Formula  System  Theory  Remark  Si Bader charge at the local minimum [e]  QTAIM atomic volume of Si at the equilibrium position [Å³]  on-site magnetic moment of silicon in its relaxed configuration [μB]  Nearest-neighbour distance from Si at its equilibrium position [Å]
an extra Si atom in amorphous TaN  relaxed from the largest voids, mean over sites  DFT-r2SCAN  a learned potential made the glass  0.47  13.2  0.0  1.98